Simulation summary

zirconium tin selenide ZrSn2Se4 [#55], electrons | HSE06 + spin-orbit coupling | Seebeck coefficient (1e+18 cm⁻³ doping, 600 K): -668 uV/K | Seebeck coefficient (1e+19 cm⁻³ doping, 600 K): -470 uV/K | Seebeck coefficient (1e+20 cm⁻³ doping, 600 K): -271 uV/K | Seebeck coefficient (1e+21 cm⁻³ doping, 600 K): -74 uV/K
bismuth tantalum fluoride BiTaF8 [#11], holes | r²SCAN + spin-orbit coupling (remark: The holes are so heavy that they may hop rather than move in bands, which the calculation assumes) | Seebeck coefficient (1e+18 cm⁻³ doping, 600 K): 807 uV/K | Seebeck coefficient (1e+19 cm⁻³ doping, 600 K): 609 uV/K | Seebeck coefficient (1e+20 cm⁻³ doping, 600 K): 410 uV/K | Seebeck coefficient (1e+21 cm⁻³ doping, 600 K): 213 uV/K